Calculated properties

In2Si2O7 [C2/m], (110) surface, 15.7 Å film
functional: HSE06@PBE
ionization potential: 8.65 eV

ordered In0.5Ga0.5N [R-3m]
functional: GGA-PBE
formation energy: 0.24 eV/atom

ordered Mg0.5Zn0.5Se [P63mc]
functional: HSE
calculated band gap: 2.79 eV

ordered Cs0.8Rb0.2F [C2/m]
functional: HSE06@PBE
calculated band gap: 7.25 eV

Co2PtNi9 [P-3m1]
functional: EAM (force field)
elastic constant C44: 67.28 GPa
highest zone-centre vibration of the computed cell: 314.2 cm⁻¹
Poisson's ratio (Hill average): 0.322
longitudinal speed of sound in a polycrystal: 5.294 km/s
transverse speed of sound in a polycrystal: 2.714 km/s
elastic Debye temperature: 406.1 K

ZnGeCl6, sheet
functional: WC
electron affinity: 5.13 eV

MoSi3C4 [Cm], C_Si× center (site 5 of 6), 32-atom supercell
functional: PW91
density of states within about 0.4 eV of the Fermi level: 0.229 states/eV per atom

CuO (cupric oxide) [P63mc], (10-10) facet, thickness t = 10.8 Å
functional: DFT-LDA
mean distance to the nearest neighbour: 1.862 Å
distance between the film's outermost nuclei: 8.864 Å
shortest distance between two atoms: 1.799 Å

NiFe [P4/nmm], (100) surface, 7.5 Å film
functional: GGA-PBE
magnetic moment: 1.67 μB/atom

ScTlS2 [P63/mmc]
functional: GGA-PBEsol
volume: 22.2 Å³/atom

Sr2NiTeO6 [I4/m]
functional: r²SCAN+rVV10
remark: not the ground state
largest spin moment on one atom: 1.669 μB

MoSeTe [P-6m2], H_i× center, 24-atom host supercell, chemical potentials taken from the elemental phases
functional: rev-vdW-DF2
formation energy: 1.04 eV

Ga3AlIn2N6 (gallium aluminum indium nitride) [P31m], (10-10) facet, thickness t = 14.8 Å
functional: HSE06@PBE
calculated band gap: 2.40 eV

CuPt-type GaAs0.5Sb0.5, (11-20) facet, thickness t = 6.4 Å
functional: WC
ionization potential: 4.75 eV

ilmenite-type lithium tantalate [R-3], (0001) facet, thickness t = 4.8 Å
functional: SevenNet-0 (machine-learned potential)
surface energy: 0.26 J/m2

Si5C2Ge3 [C2], Bi substituting for Ge (site 1 of 2), 1 in 9
functional: PBE+D3(BJ)
remark: doubtful: it includes the strain energy of another functional's geometry
substitution energy: 2.11 eV

TiTaSi4 (titanium tantalum silicide) [Amm2], (010) facet, thickness t = 3.5 Å
functional: BLYP
calculated band gap: 0.00 eV

L10 CoNi [P4/mmm], (110) facet, thickness t = 5.1 Å
functional: DFT-LDA
density of states within about 0.2 eV of the Fermi level: 1.551 states/eV per atom
spin polarisation near the Fermi level: -79.97 %
largest spin moment on one atom: 1.772 μB

ordered Sb2Se1.5Te1.5 [P1], V_Sb× center (site 2 of 4), 30-atom supercell
functional: r²SCAN+D3(BJ)
mean outward shift of the defect site's first shell of neighbours: -0.043 Å
largest shift of a host atom: 0.324 Å

ordered Ta0.25Nb0.75Se2 [P2/m], V_Se× center (site 3 of 4), 24-atom supercell
functional: WC
density of states within about 0.4 eV of the Fermi level: 0.645 states/eV per atom

1T-chromium ditelluride, 2D slab, 1 ML
functional: rev-vdW-DF2
density of states within about 0.2 eV of the Fermi level: 0.631 states/eV per atom
spin polarisation near the Fermi level: 68.49 %
largest spin moment on one atom: 2.675 μB

BaSrGaVO6 [F-43m]
functional: TPSS
remark: doubtful: it includes the strain energy of another functional's geometry
energy of mixing from Ba2GaVO6 and Sr2GaVO6 in the Fm-3m structure: 8.891 meV/atom

NbSiC2, (11-20)-oriented slab, around 8 angstroms thick, outermost niobium swapped out for titanium
functional: r²SCAN
density of states at the Fermi level: 0.408 states/eV per atom

3R-niobium disulfide [R3m]
functional: PBE+D3(BJ)
lattice constant a: 3.298 Å
lattice constant c: 17.62 Å
density: 4.714 g/cm³
mean distance to the nearest neighbour: 2.464 Å
mean spacing of the layers: 5.873 Å
observed: a = 3.34, c = 17.86 Å, density 4.4 g/cm³ (rhombohedral, 298 K)

B1 potassium fluoride, (001) facet, thickness t = 13.6 Å
functional: GGA-PBE
surface energy: 0.18 J/m2

ordered WGe0.5Si1.5 [Imma], (001) facet, thickness t = 8.0 Å
functional: MACE-MPA-0 (machine-learned potential)
surface energy: 2.01 J/m2

Li-Mg-Ga compound LiMg2Ga [Fm-3m], (110) facet, thickness t = 4.6 Å
functional: r²SCAN
work function: 3.75 eV

CaZn2As2 (calcium zinc arsenide) [P-3m1], (11-20) facet, thickness t = 8.4 Å
functional: GGA-PBE
calculated smallest direct gap: 0.902 eV

ordered Sn1.5Ge1.5N4 [R3]
functional: GGA-PBEsol
lattice constant a: 10.06 Å
lattice constant c: 6.248 Å

CuCr2Se4 (copper chromium selenide) [I41/amd], Al_Cu center, site fraction 1/4
functional: MACE-MPA-0 (machine-learned potential)
substitution energy: -1.32 eV

MgHf2O5 (magnesium hafnium oxide) [Cmcm]
functional: GGA-PBE
formation energy: -3.35 eV/atom

AlAs (aluminum arsenide), (110) facet, thickness t = 16.2 Å
functional: HSE06@PBE
ionization potential: 5.73 eV
observed: AlAs (F-43m): ionisation energy 6 eV